Simulation summary

crystal, symmetry, theory, remark, formation energy [eV per atom]
ordered MgMn2Se2Te0.5S0.5, Cm, HSE06 hybrid DFT, doubtful: it includes the strain energy of another functional's geometry, -1.10
Au3Si2Y, P6/mmm, DFT (PBEsol), -, -0.31
Ba2CdS3, P-3m1, r2SCAN meta-GGA, -, -1.79
UPdAs2, P4/nmm, HSE06 hybrid DFT, doubtful: it includes the strain energy of another functional's geometry, -1.00
Mg2Zn5S7, R3m, r²SCAN+rVV10, -, -1.21
SrAgTeBr, P4/nmm, HSE06 hybrid DFT, -, -1.37
ordered Ga1.5Al0.5NAs, Pm, DFT (PBEsol), -, -0.33
Ba3O7Zr2, I4/mmm, r2SCAN meta-GGA, -, -3.53